DFT results

crystal, symmetry, case, theory, remark, substitution energy E_sub [eV]
LaAg4Zn, F-43m, "Li substituting for Ag, 1 in 16", r2SCAN+rVV10, -, -0.28
CGeSiSn, "I2_12_12_1, #24", "B substitutional on C, 1 in 8", r2SCAN+rVV10, doubtful, -0.22
Al12Mo3Ti, "Cm, #8", "W substitutional on Mo (site 1 of 3), 1 in 6", DFT-PBEsol, -, 0.57
Ca2O6TeZn, "R3, #146", "In substitutional on Ca (site 1 of 2), 1 in 6", DFT-HSE06, doubtful: it includes the strain energy of another functional's geometry, 4.98
Rh7Ru5, "P2/m, #10", "Pd substitutional on Rh (next to 5 Rh and 7 Ru), 1 in 14", PET-OMat-S (machine-learned potential), -, 0.41
Ba3W2O9, R-3c, "Hf substituting for Ba, 1 in 6", DFT-r2SCAN, -, 3.82
orthorhombic ruthenium diboride, -, "Li substitutional on Ru, 1 in 8", DFT-PBEsol, -, 2.32
ordered W0.25Mo0.75S0.5Te1.5, "Pm, #6", "Nb substitutional on Mo (site 3 of 3), 1 in 6", mBEEF, doubtful: it includes the strain energy of another functional's geometry, -0.87
ordered MoS1.5Te0.5, "P-3m1, #164", "Br substitutional on Te, 1 in 6", DFT (LDA), doubtful: it includes the strain energy of another functional's geometry, -0.20
MoSi2-type Ti2Pd, I4/mmm, "Mo substituting for Pd, 1 in 9", DFT-r2SCAN, doubtful, 1.08
La6BiSe5, C2/m, "S substituting for Se (site 1 of 3), 1 in 15", DFT-r2SCAN, -, -0.32
Cd2SSe2Zn, "Pm, #6", "Br substitutional on Se (site 3 of 4), 1 in 8", DFT-PBEsol, -, 0.67
BiCs2I6In, "R-3, #148", "Sn substitutional on Bi, 1 in 4", DFT-r2SCAN, doubtful, -0.19
Hf2Ti3N4, P-3m1, "Zr substituting for Ti (3-fold site), 1 in 12", DFT-HSE06, -, 0.27
In2N3Sc, "Cc, #9", "Pb substitutional on In (site 2 of 2), 1 in 12", DFT-PBEsol, -, 1.92
InK2O4Tl, "P2/m, #10", "Zn substitutional on In, 1 in 4", DFT-PBEsol, -, 2.69
AuBa2InO4, "P4/mmm, #123", "Cd substitutional on In, 1 in 4", vdW-DF-C09, doubtful: it includes the strain energy of another functional's geometry, 2.26
MgSe4Te2Zn5, "P31m, #157", "As substitutional on Se (site 1 of 2), 1 in 12", r2SCAN+D4, -, 2.32
K2P3, "Fddd, #70", "Ba substitutional on K (8-fold site), 1 in 16", DFT-HSE06, doubtful: it includes the strain energy of another functional's geometry, -0.26
Pd4Zr3, "R-3, #148", "Li substitutional on Pd (site 2 of 3), 1 in 16", DFT-PBEsol, -, 1.17
Ir3Zr5, "P6_3/mcm, #193", "Rh substitutional on Ir, 1 in 12", BEEF-vdW, doubtful: it includes the strain energy of another functional's geometry, 0.36
AgCuSc4, "P4/mmm, #123", "Cd substitutional on Cu, 1 in 4", GAM, doubtful: it includes the strain energy of another functional's geometry, 0.22
CaCu2O4Sb2Se2, "P-1, #2", "As substitutional on Se, 1 in 8", DFT (LDA), doubtful: it includes the strain energy of another functional's geometry, 0.98
Ag4AlMg3, "I4/mmm, #139", "Cd substitutional on Mg (14-fold site), 1 in 15", r2SCAN+SOC, doubtful: it includes the strain energy of another functional's geometry, 0.30
Co3Si, P63/mmc, "Li substituting for Co, 1 in 18", DFT-PBEsol, -, 0.39
Al4HfTi2, "I4/mmm, #139", "In substitutional on Al, 1 in 16", MS-PBEl, doubtful: it includes the strain energy of another functional's geometry, 0.49
NiCu3, P4/mmm, "Li substituting for Cu (next to 8 Cu and 4 Ni), 1 in 24", r2SCAN+rVV10, doubtful: it includes the strain energy of another functional's geometry, 0.07
Hf2Pd9Sn, P4/mmm, "Zr substituting for Hf, 1 in 4", DFT-PBEsol, -, 0.18
NiRh3Zn4, "P4/mmm, #123", "Au substitutional on Ni, 1 in 4", WC, doubtful: it includes the strain energy of another functional's geometry, 0.06
Mo3S7SeTa, "P3m1, #156", "P substitutional on S (site 3 of 7), 1 in 28", HSE06+D3(BJ), -, 2.45
NbNi2Al, P63/mmc, "Zn substituting for Al, 1 in 8", r2SCAN+SOC, -, 0.91
AuLaYZn, "F-43m, #216", "Cu substitutional on Au, 1 in 8", DFT-HSE06, -, 1.25